MACE-MPA-0 (machine-learned potential) predicts that CsTlI2Br in P4/mmm, no. 123 has a Debye temperature ΘD from the average sound velocity of 92.05 K. PET-MAD-S 1.6+D3(BJ) (machine-learned potential) gives ordered InP0.5As0.25Sb0.25 in Pmm2, no. 25 a Debye temperature ΘD from the average sound velocity of 240.5 K.